Calculated properties

hexagonal molybdenum phosphide (MoP) (P-6m2), self-supporting film (orientation (11-20), thickness 1.13 nm), thickness: 7 atomic layers, top-side adsorbate: ordered N at 5.6 atoms/nm², temperature: 300 K, transport direction: [1-100] / PBEsol on rescaled r²SCAN geometries (remark: not checked against measurements; functionals differ widely on its moments; for the clean film: very sensitive to the Fermi level) / G_bal/G_bal,clean along the same crystal direction 1.34
orthorhombic titanium disilicide (TiSi₂) (Fddd), self-supporting film (orientation (111), thickness 1.24 nm), cell setting a shortest and c longest, 20 layers thick, Si termination top and bottom with the cut 0.28 Å above the next Si layer, ordered adsorbed N at 4.4 nm⁻² on the top side only, 300 K, current flowing along [10-1] / PBEsol on rescaled r²SCAN geometries (remark: not checked against measurements; for the clean film: partly reconstructed from the ideal cut) / G_bal/G_bal,clean along the same crystal direction 0.894